Q: What does r²SCAN+U give for monoclinic CaLaNiMoO6 [Pc]?
A: The volume per atom is 12.1 Å^3/atom.

Task: estimate the HSE06, with r²SCAN's spin-orbit correction result for defect chalcopyrite CdGa2S4.
Answer: theoretical bandgap of the PV cell absorber 3.28 eV
Experiment gives it a band gap of 3.44 eV (298 K, direct; nature of gap disputed, absorption).

Q: What does r²SCAN+rVV10 give for Cd4TeSeS2 [I-42m] (remark: the crystal is unstable)?
A: The energy liberated on incorporation of O2 is 4.02 eV per molecule.

Task: estimate the r2SCAN result for tetragonal GaSbO4 [I4_1md].
Answer: volume per atom 10.8 Å^3/atom

Task: estimate the r2SCAN result for BaAl2Te4 [P4/nbm].
Answer: bulk elastic modulus 24 GPa

Q: What does r2SCAN give for hexagonal Ti2Ga intermetallic [P6_3/mmc]?
A: The shear elastic modulus is 71 GPa and the modulus of elasticity is 178 GPa.

Q: What does r2SCAN give for hexagonal NiSn intermetallic [P6_3/mmc]?
A: The density is 8.67 g/cm³, the decomposition energy (negative if stable) is -3 meV/atom, the atomization energy per atom is 4.17 eV atom⁻¹ and the electronic density of states at the Fermi level N(EF) is 0.48 per eV per atom.

Q: What does r²SCAN+rVV10 give for the (010) surface of monoclinic Si2BP [Cc]?
A: The surface energy σ is 1.92 J m⁻².